compound  symmetry  system  experimental value  method  remark  surface formation energy [J/m²]
Cs2PdHgCl6  I4/mmm  (100) surface, 14.8 Å film  -  r2SCAN  -  0.2
Ag4Sn2Se5  #166  (10-11) facet, slab thickness = 7.2 Å  -  r2SCAN  -  0.1
W4Rh5Zn  #123  (101) facet, slab thickness = 8.2 Å  -  SevenNet-l3i5 (machine-learned potential)  -  2.3
Y2Sc2CSb2  #139  (100) facet, slab thickness = 11.1 Å  -  r2SCAN+rVV10+SOC  -  1.3
SrZn2  #194  (10-10) facet, slab thickness = 10.0 Å  -  HSE06  doubtful: it includes the strain energy of another functional's geometry  0.5
Mo3GeSi5  #44  (010) facet, slab thickness = 9.6 Å  -  HSE06  doubtful: it includes the strain energy of another functional's geometry  3.1
Rh2NiAl3  #123  (110) facet, slab thickness = 4.2 Å  -  HSE06  doubtful: it includes the strain energy of another functional's geometry  2.0
HfZr2NbN4  P4/mmm  (110) surface, 6.7 Å film  -  HSE03  doubtful: it includes the strain energy of another functional's geometry  1.5
Rh3Sn  #221  (111) facet, slab thickness = 9.0 Å  -  WC  doubtful: it includes the strain energy of another functional's geometry  1.5
YBiV2O8  I-4m2  (100) surface, 10.8 Å film  -  SOGGA  doubtful: it includes the strain energy of another functional's geometry  0.5
GaInAs2  #26  (110) facet, slab thickness = 3.6 Å  -  sX-LDA  doubtful: it includes the strain energy of another functional's geometry  0.5
KScSe2  #164  (11-20) facet, slab thickness = 13.7 Å  -  PBEsol  -  0.5
CaIrGaAl  #160  (11-20) facet, slab thickness = 4.3 Å  -  LDA  doubtful: it includes the strain energy of another functional's geometry  1.3
Fe5Pt2PdNi2  #123  (110) facet, slab thickness = 5.6 Å  -  HSE06  doubtful: it includes the strain energy of another functional's geometry  1.9
RbLi2F3  #139  (100) facet, slab thickness = 5.8 Å  -  r2SCAN  -  0.5
Cr  Pm-3n  (001) surface, 10.7 Å film  Cr (phase not stated): mean surface energy 2.3 J/m² (at melting point)  r2SCAN  -  3.8
HfZrCoNi  Amm2  (110) surface, 5.0 Å film  -  PET-OMat-S (machine-learned potential)  -  1.6
W  #223  (110) facet, slab thickness = 8.0 Å  W (Im-3m): mean surface energy 2.9 J/m²  MACE-MPA-0 (machine-learned potential)  -  3.4
Mg5VO6  #12  (010) facet, slab thickness = 9.0 Å  -  LDA+U  doubtful: it includes the strain energy of another functional's geometry  2.7
MnPt5Ni6  #65  (010) facet, slab thickness = 5.6 Å  -  PBEsol  -  2.3
InGaSb2  #31  (010) facet, slab thickness = 18.0 Å  -  PBEsol  -  0.5
Tl2CdGeSe4  #121  (001) facet, slab thickness = 13.4 Å  -  PET-OMAD-S (machine-learned potential)  -  0.7
Na4SnSe4  #114  (001) facet, slab thickness = 10.9 Å  -  HSEsol  doubtful: it includes the strain energy of another functional's geometry  0.3
SrAg2GeS4  #23  (001) facet, slab thickness = 3.8 Å  -  HSE06  -  0.4
GeSiC  #119  (100) facet, slab thickness = 10.0 Å  -  HSE06  doubtful: it includes the strain energy of another functional's geometry  1.3
HfRhNiSn  #216  (110) facet, slab thickness = 6.7 Å  -  r2SCAN  -  1.5
PdAuAl4  #123  (101) facet, slab thickness = 6.9 Å  -  r2SCAN  -  1.3
La3Rh2In3  C2/m  (010) surface, 11.9 Å film  -  PET-OMAD-S (machine-learned potential)  -  1.0
CuIn4  P4/nbm  (001) surface, 5.8 Å film  -  HSE06  doubtful: it includes the strain energy of another functional's geometry  0.4
Cs2MgI4  #139  (100) facet, slab thickness = 5.8 Å  -  PBEsol+D3  doubtful: it includes the strain energy of another functional's geometry  0.2
Mn2GaGe  #107  (100) facet, slab thickness = 6.8 Å  -  MACE-MPA-0 (machine-learned potential)  -  1.6
CaZn  #221  (110) facet, slab thickness = 10.2 Å  -  HSE06  doubtful: it includes the strain energy of another functional's geometry  0.7